Calculated properties

r²SCAN run on Mg₆Ir₂Zn (space group P4₂/mnm) finished: reflectance (450 nm) = 53 %, reflectance (550 nm) = 53 %, reflectance (633 nm) = 57 %, reflectance (650 nm) = 58 %
r²SCAN run on La₃Mg₇Pd₄ (space group C2/m) finished: reflectance (450 nm) = 53 %, reflectance (550 nm) = 62 %, reflectance (633 nm) = 66 %, reflectance (650 nm) = 66 %
r²SCAN run on SrMgTiPt₂ (space group I-4m2) finished: reflectance (450 nm) = 49 %, reflectance (550 nm) = 40 %, reflectance (633 nm) = 49 %, reflectance (650 nm) = 49 %
r²SCAN run on WRh2 (space group Pnma) finished: reflectance (450 nm) = 63 %, reflectance (550 nm) = 62 %, reflectance (633 nm) = 62 %, reflectance (650 nm) = 62 %
r²SCAN run on Nb₄MoRu (space group P4/mmm) finished: reflectance (450 nm) = 61 %, reflectance (550 nm) = 62 %, reflectance (633 nm) = 62 %, reflectance (650 nm) = 62 %
r²SCAN run on YNiRh₂Ga₄ (space group R-3m) finished: reflectance (450 nm) = 41 %, reflectance (550 nm) = 49 %, reflectance (633 nm) = 55 %, reflectance (650 nm) = 55 %
r²SCAN run on IrCuZn₂ (space group P4/mmm) finished: reflectance (450 nm) = 49 %, reflectance (550 nm) = 47 %, reflectance (633 nm) = 47 %, reflectance (650 nm) = 48 %
r2SCAN+rVV10 run on CaMgSb₂ (space group Pnma) finished: reflectance (450 nm) = 42 %, reflectance (550 nm) = 35 %, reflectance (633 nm) = 39 %, reflectance (650 nm) = 41 %
r²SCAN run on Ca₂IrBiN (space group P4/mmm) finished: reflectance (450 nm) = 44 %, reflectance (550 nm) = 49 %, reflectance (633 nm) = 51 %, reflectance (650 nm) = 51 %
r²SCAN run on Mg₂AgIn (space group I4/mmm) finished: reflectance (450 nm) = 81 %, reflectance (550 nm) = 80 %, reflectance (633 nm) = 79 %, reflectance (650 nm) = 78 %
r²SCAN run on YSc₂ZrS₄ (space group P2/m) finished: reflectance (450 nm) = 48 %, reflectance (550 nm) = 74 %, reflectance (633 nm) = 82 %, reflectance (650 nm) = 84 %
r²SCAN run on Y₃Cu₃Zn₈ (space group Immm) finished: reflectance (450 nm) = 53 %, reflectance (550 nm) = 61 %, reflectance (633 nm) = 70 %, reflectance (650 nm) = 70 %
r²SCAN run on In₂Ta₃S₆ (space group R32) finished: reflectance (450 nm) = 41 %, reflectance (550 nm) = 29 %, reflectance (633 nm) = 35 %, reflectance (650 nm) = 37 %
r2SCAN+U+rVV10 run on CuRuO₄ (space group I4₁/a) finished: reflectance (450 nm) = 27 %, reflectance (550 nm) = 37 %, reflectance (633 nm) = 38 %, reflectance (650 nm) = 37 %
r²SCAN run on Sc₄C₂O (space group R-3m) finished: reflectance (450 nm) = 33 %, reflectance (550 nm) = 34 %, reflectance (633 nm) = 27 %, reflectance (650 nm) = 26 %
r²SCAN run on LaPdTl (space group P-62m) finished: reflectance (450 nm) = 43 %, reflectance (550 nm) = 52 %, reflectance (633 nm) = 56 %, reflectance (650 nm) = 56 %
r²SCAN run on La2Pt6Si (space group P-3m1) finished: reflectance (450 nm) = 51 %, reflectance (550 nm) = 53 %, reflectance (633 nm) = 53 %, reflectance (650 nm) = 53 %
r²SCAN run on V₄Cr₃Fe (space group P4/mmm) finished: reflectance (450 nm) = 59 %, reflectance (550 nm) = 53 %, reflectance (633 nm) = 53 %, reflectance (650 nm) = 53 %
r²SCAN run on Ba3Rh7Si2 (space group R-3m) finished: reflectance (450 nm) = 48 %, reflectance (550 nm) = 51 %, reflectance (633 nm) = 56 %, reflectance (650 nm) = 56 %
r²SCAN run on Ca₃Hf₂ZrP₆ (space group C2/m) finished: reflectance (450 nm) = 29 %, reflectance (550 nm) = 46 %, reflectance (633 nm) = 45 %, reflectance (650 nm) = 45 %
r²SCAN run on Ti₂CrIr (space group P4/mmm) finished: reflectance (450 nm) = 57 %, reflectance (550 nm) = 55 %, reflectance (633 nm) = 58 %, reflectance (650 nm) = 58 %
r²SCAN run on Sr₄Mg₃Rh₂ (space group C2/m) finished: reflectance (450 nm) = 44 %, reflectance (550 nm) = 50 %, reflectance (633 nm) = 54 %, reflectance (650 nm) = 56 %
r2SCAN+rVV10 run on BaPb₂As₂ (space group R-3m) finished: reflectance (450 nm) = 51 %, reflectance (550 nm) = 45 %, reflectance (633 nm) = 43 %, reflectance (650 nm) = 43 %
r²SCAN run on Zr₃Ir₂CuZnAl₂ (space group Amm2) finished: reflectance (450 nm) = 54 %, reflectance (550 nm) = 56 %, reflectance (633 nm) = 58 %, reflectance (650 nm) = 58 %